Calculated properties

Formula	Symmetry	Method	Result
orthorhombic C5H4INO	Pna21	r2SCAN + spin-orbit coupling	VB spin splitting 0.00 meV; linear-in-k valence-band spin-splitting parameter 0.06 eV Å; conduction-band spin splitting Δ_c 0.00 meV
RbScGeS3	P21/m	r2SCAN + spin-orbit coupling	VB spin splitting 0.00 meV; linear-in-k valence-band spin-splitting parameter 0.00 eV Å; conduction-band spin splitting Δ_c 0.00 meV; conduction-band spin-splitting coefficient α 0.00 eV Å
monoclinic AgInMg2Se4	Cm	r2SCAN + spin-orbit coupling	VB spin splitting 0.00 meV; linear-in-k valence-band spin-splitting parameter 0.06 eV Å; conduction-band spin splitting Δ_c 0.00 meV; conduction-band spin-splitting coefficient α 0.18 eV Å
orthorhombic Cs2KNaSe2	Ibam	r2SCAN + spin-orbit coupling	VB spin splitting 0.00 meV; linear-in-k valence-band spin-splitting parameter 0.00 eV Å; conduction-band spin splitting Δ_c 0.00 meV; conduction-band spin-splitting coefficient α 0.00 eV Å
monoclinic O6OsSr2	P21/c	r2SCAN + spin-orbit coupling	VB spin splitting 0.00 meV; linear-in-k valence-band spin-splitting parameter 0.00 eV Å; conduction-band spin splitting Δ_c 0.00 meV; conduction-band spin-splitting coefficient α 0.00 eV Å
C4H6N2O6	P-1	r2SCAN + spin-orbit coupling	VB spin splitting 0.00 meV; linear-in-k valence-band spin-splitting parameter 0.00 eV Å; conduction-band spin splitting Δ_c 0.00 meV; conduction-band spin-splitting coefficient α 0.00 eV Å
monoclinic BrCl2Ir	C2/m	r2SCAN + spin-orbit coupling	VB spin splitting 0.00 meV; linear-in-k valence-band spin-splitting parameter 0.00 eV Å; conduction-band spin splitting Δ_c 0.00 meV; conduction-band spin-splitting coefficient α 0.00 eV Å
orthorhombic ordered W0.5Mo0.5Se2	Cmm2	r2SCAN + spin-orbit coupling	VB spin splitting 0.00 meV; conduction-band spin splitting Δ_c 20 meV
CsTlTeF6	P3	r2SCAN + spin-orbit coupling	VB spin splitting 0.00 meV; conduction-band spin splitting Δ_c 150 meV
tetragonal AlBiNi2Ti2	I-42d	r2SCAN + spin-orbit coupling	VB spin splitting 0.00 meV; conduction-band spin splitting Δ_c 11 meV; conduction-band spin-splitting coefficient α 0.24 eV Å
orthorhombic O9Sb3Y	Cmcm	r2SCAN + spin-orbit coupling	VB spin splitting 0.00 meV; linear-in-k valence-band spin-splitting parameter 0.00 eV Å; conduction-band spin splitting Δ_c 0.00 meV; conduction-band spin-splitting coefficient α 0.00 eV Å
CuInS4Sn thiospinel	Imma	r2SCAN + spin-orbit coupling	VB spin splitting 0.00 meV; linear-in-k valence-band spin-splitting parameter 0.00 eV Å; conduction-band spin splitting Δ_c 0.00 meV; conduction-band spin-splitting coefficient α 0.00 eV Å
triclinic C14H20N2O	P-1	r2SCAN + spin-orbit coupling	VB spin splitting 0.00 meV; linear-in-k valence-band spin-splitting parameter 0.00 eV Å; conduction-band spin splitting Δ_c 0.00 meV; conduction-band spin-splitting coefficient α 0.00 eV Å
rhombohedral AgBiBr6Na2	R3	r2SCAN + spin-orbit coupling	VB spin splitting 0.00 meV; linear-in-k valence-band spin-splitting parameter 0.12 eV Å; conduction-band spin splitting Δ_c 6 meV; conduction-band spin-splitting coefficient α 0.11 eV Å
monoclinic BaBr5Y	C2/c	r2SCAN + spin-orbit coupling	VB spin splitting 0.00 meV; linear-in-k valence-band spin-splitting parameter 0.00 eV Å; conduction-band spin splitting Δ_c 0.00 meV; conduction-band spin-splitting coefficient α 0.00 eV Å
monoclinic F5HPb	C2/c	r2SCAN + spin-orbit coupling	VB spin splitting 0.00 meV; linear-in-k valence-band spin-splitting parameter 0.00 eV Å; conduction-band spin splitting Δ_c 0.00 meV; conduction-band spin-splitting coefficient α 0.00 eV Å